DFT results

At the VASP (PBEsol) level, lithium-doped ZnO with a dopant concentration of 10^20.4 cm⁻³, annealed at 800 °C after growth at 1300 °C, an anion share of 1 and a hydrogen partial pressure of 10^0 bar (remark: hydrogen from H2 or its compound with the anion, whichever gives it the lower chemical potential) shows a Fermi level EF at T = 300 K of 0.0263 eV, an acceptor transition level relative to the VBM of 0.234 eV, a log₁₀ of the charge carried by compensating defects in e per cm³ of 15.96, a log10 of the solid solubility limit in atoms/cm³ of 21.48 and a dopant supersaturation of -0.656 eV.
At the RPBE level, the Pt(111) surface under +2% strain at 270 °C and 10000 Pa (remark: counted from water less hydrogen) shows an O adsorbate energy of 1.34 eV.
At the HSE06 defect energies with mass action level, 17% WSe2-alloyed WS2:Nb (N_Nb = 10^20.58 cm⁻³, T_growth = 1100 °C, anion share = 0.9) shows a log₁₀ of the free-hole density nh in cm⁻³ of 20.58 and a dopant supersaturation of -0.0626 eV.
At the optB86b-vdW level, YTeSe4 in #36 shows a density ρ of 5.03 g cm⁻³, an energy above the convex hull of competing phases of 161 meV atom⁻¹ and a D(EF) of 0.43 per eV per atom.
According to r²SCAN, the (311) facet of ScHfOs2 in #225 has a work function φ of 3.53 eV.
According to GGA-PBE, the (001) surface of CsTh2Te6 in Amm2 has a surface energy σ of 0.17 J m⁻².
According to our DFT code (PBEsol), SiO2: α-quartz with 2 H added, structure ad3efa has an E_rel (start = 0) of 0.20 eV.
According to r²SCAN, LaThAl3 in #63 (remark: the magnetic order is undecided) has a maximum on-site magnetic moment of 0.18 μ_B, a μ0M of 0.05 T, a Fermi-level spin polarization magnitude of 16 % and an energy advantage of parallel spin alignment over the best alternative arrangement of 1 meV per magnetic atom.